DFT results

DFT (LDA) predicts that Cs2RbFeF6 (space group Fm-3m) has a magnetic moment of 0.50 μB per atom.

WC predicts that a neutral vacancy on the La sublattice (next to 2 Au and 5 Pt) in La4Pt3Au (space group Pmm2) (32 atoms per supercell) has a density of states within about 0.4 eV of the Fermi level of 0.747 states/eV per atom.

DFT-PBEsol predicts that the (11-20) surface of Hf2VCN2 (space group P3m1) (7.9 Å film) has a work function of 3.41 eV.

WC predicts that a (100) film of Pb4CdTe5 (about 8 Å thick ({322} on the underlying cubic axes), with Se for the outermost Te) has an ionization energy of 4.52 eV.

DFT-HSE06 gives Ge15SbS2Se12Te2 (space group Cm) a theoretical widest gap near the Fermi level of 0.907 eV and a theoretical gap between filled and empty levels of 0.000 eV.

SevenNet-0 (machine-learned potential) gives Pt substituting for Cu in UCu2As2 (space group P-3m1) (1 in 12) a substitution energy of -0.67 eV.

DFT-r2SCAN predicts that Lu incorporated on the Sr sublattice in SrWO4 (space group C2/c) (substitution level 1/4) has a substitution energy of 0.95 eV.

DFT (LDA) gives a 2D slab of SnSi4C3Ge2 (space group Imm2) (1L) (remark: doubtful: differences from other cells or methods may come from unequal k-meshes, smearings or other settings) a density of states within about 0.2 eV of the Fermi level of 0.170 states/eV per atom.

DFT-PBEsol predicts that Hf3TaMn2Au18 (space group I4mm) has a theoretical band gap of 0.00 eV.

DFT-PBEsol predicts that the (010) surface of Sr3RuC4 (space group C2/m) (9.4 Å film) has a surface energy of 1.20 J/m².

SevenNet-l3i5 (machine-learned potential) gives a (110) slab of MgRuIrGe (space group F-43m) (4.3 Å thick layer) a surface energy of 1.50 J/m².

DFT-PBEsol predicts that a (100)-oriented slab of Sc2Pt2Ga (thickness: approx. 8 Å, indexing: ordered cell, substitution: In for outermost Ga) has a mean distance to the nearest neighbour of 2.626 Å, a height between the outermost atoms of 7.206 Å and a distance from a replaced site to the nearest atom of the rest of the film of 2.874 Å.

DFT-r2SCAN gives MgCuSiO4 (space group Imma) a magnetic moment of 0.14 μB per atom.

DFT-r2SCAN predicts that ordered EuRhAl4Si0.5Ge1.5 (space group I4mm) has a density of states within about 0.4 eV of the Fermi level of 0.485 states/eV per atom, a spin polarisation near the Fermi level of 57.58 % and a largest spin moment on one atom of 6.480 μB.

DFT-PBEsol gives a (11-20) film of Ti2InN (about 9 Å thick (on the ordered crystal's own axes), with Ga for the outermost In) a mean distance to the nearest neighbour of 2.222 Å, a height between the outermost atoms of 7.430 Å and a distance from a replaced site to the nearest atom of the rest of the film of 2.858 Å.

LDA+SOC gives Cr2AgS4 (space group I41/amd) a density of states within about 0.4 eV of the Fermi level of 0.484 states/eV per atom, a largest spin moment on one atom of 2.618 μB and a largest orbital moment on one atom, in size of 0.024 μB.

DFT-HSE06 gives Mg6S5Te (space group C222) a lattice constant a of 5.815 Å, a lattice constant b of 17.26 Å, a lattice constant c of 5.804 Å, a density of 2.473 g/cm³, a mean distance to the nearest neighbour of 2.485 Å and a mean distance from Te to its 4 nearest neighbours of 2.715 Å.

PET-OMat-S (machine-learned potential) predicts that a (10-10) slab of ZrNiAl-type GdPdAl (18.5 Å thick layer) has a surface energy of 1.06 J/m².

DFT-PBEsol predicts that a (001) slab of Ca2FeN2 (space group C2/m) (5.6 Å thick layer) (remark: not the ground state) has a surface energy of 1.18 J/m².

MACE-MPA-0 (machine-learned potential) predicts that P incorporated on the N sublattice (next to 1 Al, 2 Ga and 1 In) in ordered In0.125Ga0.625Al0.25N (space group C222) (substitution level 1/16) has a substitution energy of 2.18 eV.

DFT-PBEsol gives Na incorporated on the Li sublattice in KLi2LuSb2 (space group P-3m1) (substitution level 1/18) a substitution energy of 0.52 eV.

PET-OMat-S (machine-learned potential) predicts that Fe2PdAl2B2 (space group Cmmm) (remark: without LO-TO splitting) has a highest zone-center phonon of 858 cm⁻¹.

DFT-r2SCAN gives a (10-10) slab of GdCuCd (space group P-62m) (19.2 Å thick layer) a magnetic moment of 2.64 μB per atom.

DFT-r2SCAN gives Mg5In2Sn2 (space group C2/m) a formation energy of -0.09 eV per atom.

DFT-r2SCAN predicts that a neutral H interstitial in Y5SnTe4 (space group I4/m) (30-atom cell) has a density of states within about 0.4 eV of the Fermi level of 0.436 states/eV per atom.

SevenNet-0 (machine-learned potential) gives Sr3Al2SnGe (space group Imm2) a shear modulus (Hill average) of 13.82 GPa, a Young's modulus (Hill average) of 36.30 GPa, a Poisson's ratio (Hill average) of 0.314, a longitudinal speed of sound in a polycrystal of 3.577 km/s, a transverse speed of sound in a polycrystal of 1.864 km/s and an elastic Debye temperature of 199.2 K.

DFT-HSE06 gives Na3TaS4 (space group I-42m) a lattice constant a of 6.197 Å, a lattice constant c of 11.85 Å, a density of 2.760 g/cm³, a mean distance to the nearest neighbour of 2.468 Å and a shortest distance between two atoms of 2.275 Å.

PET-OMAD-S (machine-learned potential) predicts that Sc8RuCu2 (space group C2/m) has a lowest optical phonon at the zone centre (negative if imaginary) of 76.59 cm⁻¹.

DFT-r2SCAN predicts that Ag incorporated on the Pd sublattice (11-fold site) in VPd5As (space group P4/mmm) (substitution level 1/20) has a density of states within about 0.4 eV of the Fermi level of 0.524 states/eV per atom, a spin polarisation near the Fermi level of 53.58 %, a net spin moment of the cell of 8.925 μB and a largest spin moment on one atom of 2.173 μB.

PET-MAD-S 1.6 (machine-learned potential) predicts that a (001) slab of Nb5Se4 (space group I4/m) (5.1 Å thick layer) has a surface energy of 1.28 J/m².

r²SCAN+SOC gives the (100) surface of BaMgAgGe2 (space group I-4m2) (9.0 Å film) (remark: doubtful: it includes the strain energy of another functional's geometry) a surface energy of 0.91 J/m².

DFT-HSE06 gives Sc6WSb2 (space group P-62m) a theoretical band gap of 0.00 eV.